First-principles data

formula, system, functional, remark, Bader charge of In (ground state) [e], "Bader charge of In (with the core hole, counting its charge) [e]"
bare bixbyite In2O3(111), "surface In atom (bonded to 4 O, and to Cl of the adsorbate; 1.0 Å below the adsorbate-free surface's top heavy atom) beside reacted MoO2Cl2 (split into ClMoO2 (on In and O) and Cl (on In)), coverage 0.56 per nm²", r2SCAN on r2SCAN+rVV10 geometries, other products may be lower, 1.84, 2.25